Simulation summary

The etch step (*Si)Ge(OH)3 + H2O(g) + H2O(g) → *SiH + Ge(OH)4(g) + H2O(g) (H2O breaking the last Ge-Si back bond, with a second H2O as the proton's relay; once the site has reacted with 2 H2O) on Si0.5Ge0.5(100)-(2×1), with one H on each dimer atom (at the Ge that starts bonded to O at 1.78, O at 1.79, O at 1.80 and Si at 2.40 Å, whose 2.40 Å bond breaks, 1.22 nm² cell) was studied in HSE06-D3(BJ)//r2SCAN+rVV10 with a CCSD(T) cluster correction (remark: not checked against measurements; one random arrangement of the alloy), where its energy change on co-adsorbing the two unreacted molecules (negative means bound) equals -0.85 eV.